Computed values

r2SCAN+rVV10 with HSE06 band edges gives the orthorhombic PdSe2(001)/hexagonal WSe2(0001) heterointerface a valence offset (film less substrate) of 0.279 eV.
r2SCAN+rVV10 with HSE06 band edges gives P-3m1 BaMg2P2(10-11) on I-42m Cu2ZnSiTe4(001) a valence offset (film less substrate) of -0.106 eV and a conduction offset (film less substrate) of 0.772 eV.
r2SCAN+rVV10 with HSE06 band edges predicts that Pm-3m PbTiO3(110) on Cmc21 Sr2Nb2O7(010) has a valence offset (film less substrate) of 1.99 eV and a conduction offset (film less substrate) of 0.649 eV.
r2SCAN+rVV10 with HSE06 band edges gives the monoclinic Cu2GeSe3(010)/tetragonal BaTiO3(110) heterointerface a valence offset (film less substrate) of 3.06 eV and a conduction offset (film less substrate) of 0.255 eV.
r2SCAN+rVV10 with HSE06 band edges predicts that the hexagonal AlN(10-10)/orthorhombic GeSe(100) heterointerface has a valence offset (film less substrate) of -1.53 eV and a conduction offset (film less substrate) of 2.79 eV.
r2SCAN+rVV10 with HSE06 band edges predicts that the orthorhombic CsO(010)/cubic InP(111)B heterointerface has a valence offset (film less substrate) of 0.135 eV and a conduction offset (film less substrate) of 1.98 eV.
r2SCAN+rVV10 with HSE06 band edges gives the orthorhombic RbO(011)/hexagonal MoSe2(0001) heterointerface a valence offset (film less substrate) of 0.300 eV and a conduction offset (film less substrate) of 2.40 eV.
r2SCAN+rVV10 with HSE06 band edges gives F-43m ZnS(110) on Fm-3m RbCl(110) a valence offset (film less substrate) of 2.43 eV and a conduction offset (film less substrate) of -0.459 eV.
r2SCAN+rVV10 with HSE06 band edges gives I4/mcm SrS2(001) on Fm-3m BaS(100) a valence offset (film less substrate) of -0.862 eV and a conduction offset (film less substrate) of -1.55 eV.
r2SCAN+rVV10 with HSE06 band edges predicts that the tetragonal CuAlSe2(110)/orthorhombic LaGaO3(100) heterointerface has a valence offset (film less substrate) of 3.08 eV and a conduction offset (film less substrate) of -0.110 eV.
r2SCAN+rVV10 with HSE06 band edges gives the cubic ZnS(110)/orthorhombic PtO2(010) heterointerface, lattice match 2 a valence offset (film less substrate) of -0.463 eV and a conduction offset (film less substrate) of 0.828 eV.
r2SCAN+rVV10 with HSE06 band edges gives the tetragonal Zn3P2(001)/cubic MgSe(100) heterointerface a valence offset (film less substrate) of 1.89 eV and a conduction offset (film less substrate) of 0.527 eV.
r2SCAN+rVV10 with HSE06 band edges predicts that the fluorite CaF2(110)/monoclinic Sr2B2O5(001) heterointerface has a valence offset (film less substrate) of -2.78 eV and a conduction offset (film less substrate) of 0.549 eV.
r2SCAN+rVV10 with HSE06 band edges gives the tetragonal MgF2(100)/tetragonal BaTiO3(100) heterointerface a valence offset (film less substrate) of -3.53 eV and a conduction offset (film less substrate) of 2.81 eV.
r2SCAN+rVV10 with HSE06 band edges gives the half-Heusler VFeSb(110)/tetragonal CuInS2(110) heterointerface a valence offset (film less substrate) of 0.780 eV and a conduction offset (film less substrate) of 1.04 eV.
r2SCAN+rVV10 with HSE06 band edges predicts that the cubic RbMnF3(111)/4H SiC(10-10) heterointerface has a valence offset (film less substrate) of -0.749 eV and a conduction offset (film less substrate) of 1.60 eV.